SnCuP (P-6m2) was studied in r2SCAN meta-GGA, where its real part of the relative permittivity at 633 nm equals 3.4 and its imaginary dielectric function ε2(633 nm) equals 55.
Within r2SCAN meta-GGA, Ga4Ag3MgLa2 (P-4m2) is found to have a real part of the relative permittivity at 633 nm of -5.9 and an imaginary dielectric function ε2(633 nm) of 15.
Ag5PtSc6 (Immm) was studied in r2SCAN meta-GGA, where its real part of the relative permittivity at 633 nm equals -3.4 and its imaginary dielectric function ε2(633 nm) equals 6.6.
Within r2SCAN meta-GGA, Co6Ti2C (Fm-3m) is found to have a real part of the relative permittivity at 633 nm of 16 and an imaginary dielectric function ε2(633 nm) of 46.
Ga4Pt3Sr2Ge (P-4m2) was studied in r2SCAN meta-GGA, where its real part of the relative permittivity at 633 nm equals -9.3 and its imaginary dielectric function ε2(633 nm) equals 19.
Within r2SCAN meta-GGA, ZnAu4Y5 (P4/mmm) is found to have a real part of the relative permittivity at 633 nm of -2.7 and an imaginary dielectric function ε2(633 nm) of 8.6.
Sr2PdPt4Ge3 (P-4m2) was studied in r2SCAN meta-GGA, where its real part of the relative permittivity at 633 nm equals -3.8 and its imaginary dielectric function ε2(633 nm) equals 14.
IrMn3 (P4/mmm) was studied in r2SCAN meta-GGA, where its real part of the relative permittivity at 633 nm equals 4.3 and its imaginary dielectric function ε2(633 nm) equals 33.
In9MgSc2 (P4/mmm) was studied in r2SCAN meta-GGA, where its real part of the relative permittivity at 633 nm equals -24 and its imaginary dielectric function ε2(633 nm) equals 26.
Zr2RuGe2 (C2/m) was studied in r2SCAN meta-GGA, where its real part of the relative permittivity at 633 nm equals 7.6 and its imaginary dielectric function ε2(633 nm) equals 22.
Within r2SCAN meta-GGA, Co4Rh5 (I4/mmm) is found to have a real part of the relative permittivity at 633 nm of -20 and an imaginary dielectric function ε2(633 nm) of 28.
AlRhTm (Pnma) was studied in r2SCAN meta-GGA, where its real part of the relative permittivity at 633 nm equals -2.5 and its imaginary dielectric function ε2(633 nm) equals 15.
W was studied in r2SCAN meta-GGA, where its real part of the relative permittivity at 633 nm equals 6.1 and its imaginary dielectric function ε2(633 nm) equals 25.
GaZrGe (Cmcm) was studied in r2SCAN meta-GGA, where its real part of the relative permittivity at 633 nm equals 11 and its imaginary dielectric function ε2(633 nm) equals 20.
Within r2SCAN meta-GGA, Pd3Si (I-4) is found to have a real part of the relative permittivity at 633 nm of -5.3 and an imaginary dielectric function ε2(633 nm) of 16.
Sc2PtZn16 (R3m) was studied in r2SCAN meta-GGA, where its real part of the relative permittivity at 633 nm equals -0.64 and its imaginary dielectric function ε2(633 nm) equals 20.